a fit to the RPA's screening (on r2SCAN's bands) gives CsTl3F4 (P4/nmm) an inverse screening radius of 1.23 Å⁻¹.
r²SCAN gives Ti3AlGeSi4 (Cmc21) a net magnetization of 0.00 μB/atom.
r2SCAN+rVV10 gives the (001) surface of SrY2Al2O7 (I4/mmm) (remark: from the mean of two faces 2.1 eV apart) a semilocal ionization energy of 5.20 eV and an electron affinity at the semilocal level of 0.80 eV.
r2SCAN+rVV10 gives RbTaW2Se6 (P-62m) a density of 7.07 g cm⁻³, an energy relative to competing phases of -11 meV per atom and an E_coh of 5.09 eV/atom.
r2SCAN+rVV10 gives CsRbS4 (I-42d) a self-trapping energy of the hole polaron of 0.60 eV and a single-particle level of the hole polaron measured from the VBM of 1.46 eV.
r²SCAN predicts that Re3Co (Pmmn) has a density of 18.91 g cm⁻³, an energy relative to competing phases of 12 meV per atom, an E_coh of 6.84 eV/atom and a DOS at the Fermi level of 0.71 per eV per atom.
r2SCAN+U+rVV10 predicts that Mn2(SeO3)3(SeO4) (P-3) has a density of 4.32 g cm⁻³ and an energy relative to competing phases of 145 meV per atom.
r²SCAN predicts that K2Ba6CuTa3Nb6O30 (P2/m) has a G of 50 GPa and a Young's modulus E of 125 GPa.